First-principles data

Within RPBE on r2SCAN geometries, an extra Ag atom in amorphous Ru50Ti50 (relaxed from the largest voids, mean over sites) (remark: not checked against measurements; a learned potential made the glass; a lower path may be missing; the glass settled further at some sites; other atoms move most in some hops) is found to have an E_sol at the saddle point of the easiest hop, referenced to bulk Ag of 2.31 eV.